DFT results

With r²SCAN, we obtain for Er on Si's site in Si2CN4 in Aea2 a d_min(Er–N), q = +3 of 2.29 Å, a distance of the Er atom from the lattice site, charge +3 of 2.02 Å, a d_min(Er–N), q = 0 of 2.13 Å, a distance of the Er atom from the lattice site, charge 0 of 0.54 Å, a d_min(Er–N), q = -1 of 2.16 Å and a distance of the Er atom from the lattice site, charge -1 of 0.57 Å. With HSE06, we obtain for Er incorporated on the Ta sublattice in orthorhombic Ta3N5 (Wyckoff position 4c, coordinated by 6 N at an average distance of 2.08 Å) (remark: this charge state isn't settled) a d_min(Er–N), q = -2 of 2.20 Å and a distance of the Er atom from the lattice site, charge -2 of 0.00 Å.